Simulation summary

HSE06 predicts that Si on B's site in SrB2O4 (space group Pbcn) has a (+1/-1) transition level above the valence band of 4.52 eV and a (+1/-1) transition level below the conduction band of 2.31 eV.